Simulation summary

| formula | method | remark | result |
|---|---|---|---|
| Si(110) contacted by LaPb3 | r2SCAN | - | interface energy per unit area 0.79 J/m^2 |
| P-3m1 Ta2C(10-10) on P21/c BaO2H2(001) | r2SCAN+rVV10 | - | shortest distance across the interface 1.99 Å; interfacial dipole energy 3.46 eV |
| ScNi2Ga on 3C-SiC(110) | r2SCAN with HSE06 band edges | this method failed its lab check | n-type SBH 0.52 eV; p-type SBH 1.70 eV |
| Pm-3m LaPb3(100) on Fm-3m ScN(100) | r2SCAN+rVV10 | - | shortest distance across the interface 2.61 Å; interfacial dipole energy 0.02 eV |